Crystal & Space group & Case & Functional & Result \\
\hline
WSnS2Se2 & P3m1 & - & optB88-vdW & density of electronic states g(E) within roughly 0.4 eV on either side of the Fermi level 0.247 states/eV per atom \\
CdIn$_2$Se$_4$ & I$\bar{4}$2m & (101)-oriented surface, 15.5 Å film & MACE-MPA-0 (machine-learned potential) & E$_{surf}$ 0.35 J/m^2 \\
α-ZrNBr & - & two-dimensional crystal, 2 layers & r²SCAN+D3(BJ) & calculated smallest valence-to-conduction band gap at the same k-point 2.237 eV \\
RuNiGe$_2$ & P2$_1$ & (001)-oriented surface, 14.2 Å film & MACE-MPA-0 (machine-learned potential) & E$_{surf}$ 1.51 J/m^2 \\
tetragonal ZrO$_2$ & - & neutral oxygen monovacancy, 24-atom cell, Zr-rich & r2SCAN meta-GGA & energy of formation 0.69 eV \\
Pd$_5$InAs & P4/mmm & arsenic-site antimony, 1 in 4 & PET-MAD-S 1.6 (machine-learned potential) & substitution energy 0.29 eV \\
LiGaGe & P6$_3$mc & (11$\bar{2}$0)-oriented surface, 4.2 Å film & DFT-LDA & calculated smallest valence-to-conduction band gap at the same k-point 0.221 eV \\
MgZn2S3 & Cm & (010) surface, 5.7 Å film & DFT (PBE) & ionisation energy 5.74 eV \\
monoclinic InTaO$_4$ & - & (001)-oriented surface, 10.3 Å film & optB86b-vdW & calculated smallest valence-to-conduction band gap at the same k-point 2.752 eV \\
scheelite-type CaMoO$_4$ & - & (001)-oriented surface, 11.3 Å film & DFT (PBE) & electron affinity (EA) 3.95 eV \\
Ga$_4$TeS$_3$ & - & two-dimensional crystal & HSE06@PBE & calculated electronic band gap 2.12 eV \\
Cs$_2$TiBrICl$_4$ & I4mm & (100)-oriented surface, 7.4 Å film & DFT (PBE) & ionisation energy 6.25 eV \\